{"formula": "TaAl3", "sg": "I4/mmm", "case": "D022 structure, under a constant hydrostatic tension of 2 GPa, in tension along [001], other stresses relaxed, stress and strain counted from the hydrostatic state", "xc": "r2SCAN", "separation of the tantalum–aluminum neighbours most extended by the load at 0% applied tensile strain [Å]": 2.875, "separation of the tantalum–aluminum neighbours most extended by the load at 1% applied tensile strain [Å]": 2.889, "separation of the tantalum–aluminum neighbours most extended by the load at 2.5% applied tensile strain [Å]": 2.910, "separation of the tantalum–aluminum neighbours most extended by the load at 5% applied tensile strain [Å]": 2.947, "separation of the tantalum–aluminum neighbours most extended by the load at 7.5% applied tensile strain [Å]": 2.985, "separation of the tantalum–aluminum neighbours most extended by the load at 10% applied tensile strain [Å]": 3.024}